Calculated properties

Within r2SCAN+U and HSE06, FeMgF₆ (P1̄, no. 2) is found to have a largest ωLO among the polar modes of 710 1/cm.
BaGe₆N₈ (Imm2, no. 44) was studied in r²SCAN, where its cell volume per atom equals 13.8 Å³ per atom.
Within r2SCAN+U with spin–orbit coupling, n-type carriers in NiCaF₆ (R3̄, no. 148) (remark: The electrons are so heavy that they may hop rather than move in bands, which the calculation assumes) is found to have a thermoelectric power (TEP) at 600 K with doping of 1e+18 per cubic centimetre of -876 uV/K, a thermoelectric power (TEP) at 600 K with doping of 1e+19 per cubic centimetre of -677 uV/K, a thermoelectric power (TEP) at 600 K with doping of 1e+20 per cubic centimetre of -479 uV/K and a thermoelectric power (TEP) at 600 K with doping of 1e+21 per cubic centimetre of -280 uV/K.
InSnVF6 (P1) was studied in r2SCAN+U+rVV10 and HSE06, where its maximum longitudinal piezoelectric stress coefficient equals 0.65 C/m2, its maximum d33 over all directions equals 17.5 pC/N, its maximum piezoelectric strain constant in shear equals 26.4 pC/N, its magnitude of the hydrostatic piezoelectric strain constant equals 18.5 pC/N, its largest longitudinal open-circuit electric field per unit uniaxial stress equals 151 mV m/N and its max. coupling kt² equals 7.0 %.
Within r2SCAN+U, TiMn₂Sr₃O₉ (P3̄m1, no. 164) (at a temperature of 600 K) is found to have a percentage ratio of third-order to harmonic forces under classical thermal sampling of 19, a 4ph percentage of the scattering rate of heat-carrying modes of 18 and a coherence contribution to lattice thermal conductivity in percent of 27.
Within r2SCAN+rVV10, In₅AgSe₈ (P4̄2m, no. 111) is found to have a u_rms of Ag along c at 298 K of 0.198 Å, a root-mean-square displacement of silver perpendicular to the c axis at 298 K of 0.186 Å, a u_rms of In along c at 298 K of 0.129 Å, a root-mean-square displacement of indium perpendicular to the c axis at 298 K of 0.121 Å, a u_rms of Se along c at 298 K of 0.122 Å and a root-mean-square displacement of selenium perpendicular to the c axis at 298 K of 0.127 Å.
Within r2SCAN with spin–orbit coupling, free holes in wurtzite-stannite SnHgAg₂S₄ (remark: The undoped crystal's own electrons and holes change the coefficient by 10 μV/K or more up to 10¹⁹ per cm³ at 600 K and up to 10¹⁹ at 900 K, and the second set's often at heavier doping and lower temperature too. Those values, of which some even have their sign reversed, hang on the gap, and on giving electrons and holes the same relaxation time. r2SCAN usually makes a gap too narrow. HSE06 gives these bands a gap of 1.04 eV) is found to have a thermoelectric power (TEP) at 900 K with doping of 1e+18 per cubic centimetre of -166 uV/K, a thermoelectric power (TEP) at 900 K with doping of 1e+19 per cubic centimetre of 127 uV/K, a thermoelectric power (TEP) at 900 K with doping of 1e+20 per cubic centimetre of 306 uV/K and a thermoelectric power (TEP) at 900 K with doping of 1e+21 per cubic centimetre of 158 uV/K.
Within r²SCAN, Mg3WN3 (Cmcm) (at 600 K) is found to have a percentage ratio of third-order to harmonic forces under classical thermal sampling of 22, a 4ph percentage of the scattering rate of heat-carrying modes of 8 and a coherence contribution to lattice thermal conductivity in percent of 10.
Within r²SCAN, AlNa₃As₂ (Ibam, no. 72) (remark: without LO-TO splitting) is found to have an ω_max(Γ) of 359 1/cm.
Within r²SCAN, RuFeTiGe (F4̄3m, no. 216) (at a temperature of 300 K) is found to have a median MFP of heat-carrying phonons of 36 nm, a median velocity of the phonons responsible for heat conduction of 3.2 km/s and a τ_median of heat-conducting phonons of 12 ps.
talc-1A (Mg₃Si₄O₁₂H₂) was studied in r2SCAN+rVV10, where its specific heat capacity at constant volume cV (T = 298 K) equals 0.839 J g⁻¹ K⁻¹.
Fe4Al3Si (P4/mmm) was studied in r²SCAN, where its maximum phonon frequency equals 427 1/cm, its first moment of the normalized phonon density of states equals 271 1/cm, its Debye temp. (from avg. phonon frequency) equals 519 K, its maximum phonon gap equals 0 1/cm, its zero-point energy equals 50.3 meV/atom and its specific heat capacity at constant volume cV (T = 298 K) equals 0.516 J g⁻¹ K⁻¹.
N-type carriers in Sn₃PO₄F₃ (R3, no. 146) was studied in r2SCAN with spin–orbit coupling, where its thermoelectric power (TEP) at 300 K with doping of 1e+18 per cubic centimetre equals -684 uV/K, its thermoelectric power (TEP) at 300 K with doping of 1e+19 per cubic centimetre equals -486 uV/K, its thermoelectric power (TEP) at 300 K with doping of 1e+20 per cubic centimetre equals -291 uV/K and its thermoelectric power (TEP) at 300 K with doping of 1e+21 per cubic centimetre equals -118 uV/K.
Within r2SCAN with spin–orbit coupling, free holes in CuCsO (Cmcm, no. 63) (remark: The undoped crystal's own electrons and holes change the coefficient by 10 μV/K or more up to 10¹⁸ per cm³ at 900 K, and the second set's often at heavier doping and lower temperature too. Those values hang on the gap, and on giving electrons and holes the same relaxation time. r2SCAN usually makes a gap too narrow. HSE06 gives these bands a gap of 2.20 eV) is found to have a thermoelectric power (TEP) at 600 K with doping of 1e+18 per cubic centimetre of 702 uV/K, a thermoelectric power (TEP) at 600 K with doping of 1e+19 per cubic centimetre of 504 uV/K, a thermoelectric power (TEP) at 600 K with doping of 1e+20 per cubic centimetre of 308 uV/K and a thermoelectric power (TEP) at 600 K with doping of 1e+21 per cubic centimetre of 117 uV/K.
GeRuS (Pmn2₁, no. 31) was studied in r²SCAN, where its Ge root mean square displacement (1D RMSD) at 298 K equals 0.065 Å, its Ru root mean square displacement (1D RMSD) at 298 K equals 0.053 Å and its S root mean square displacement (1D RMSD) at 298 K equals 0.061 Å.
MoO₃ (R3c, no. 161) was studied in r²SCAN, where its high-frequency relative permittivity equals 5.23, its ionic dielectric constant ε_ion equals 14.7, its index of refraction equals 2.29, its birefringence magnitude equals 0.235, its reflectivity below the band gap equals 0.153 and its optical polarizability equals 7.52 Å³ per formula unit. In the lab, MoO3 (Pnma) shows an electronic permittivity of 5.7 and a refractive index of 2.3.